Calculated properties

Q: What does PBEsol on HSE06 geometries give for the Y-O pair (Y_Al–O_N) in AlN (charge 0, spin 1/2, about C1 symmetry, nucleus: Al with 4 N at 1.87 to 1.90 Å, 3.09 Å from the atom with the most spin) (remark: this charge is never the stable one)?
A: The quadrupole coupling constant CQ(²⁷Al) is 1.82 MHz and the spin density integrated over the atom's Voronoi cell is 0.012 electrons.

Q: What does DD-PBE0 on HSE06 geometries give for Al-site Be (Be_Al) in α-Al₂O₃ (space group R-3c, No. 167) (charge 0, spin 1/2, about C1 symmetry, nucleus: Al with 6 O at 1.85 to 1.97 Å, 3.35 Å from the atom with the most spin)?
A: The quadrupole coupling constant CQ(²⁷Al) is 1.85 MHz and the spin density integrated over the atom's Voronoi cell is 0.000 electrons.